Computed values

CeRh4B4 (space group #137); PBEsol, quasi-harmonic to first order; average linear thermal expansion coefficient from 300 to 1000 K calculated with PBEsol 8.9 ×10⁻⁶ K⁻¹; αL (directional mean, 300 K, PBEsol) 7.6 ×10⁻⁶ K⁻¹; Grüneisen γ (PBEsol, 300 K) 1.85; PBEsol temperature derivative of pressure at constant volume at 300 K 5.55 MPa/K
TiNb2C (space group #139); PBE; atomic volume 14.9 Å³ per atom